Calculated properties

At the r²SCAN+U level, triclinic NiV2O6(110) surface (terminated by O over half a layer of O, O, V and V2O2) shows an E − E_VBM of occupied surface states of 0.26 eV and a half the trace of the surface stress tensor (tensile positive) of 1.3 N/m.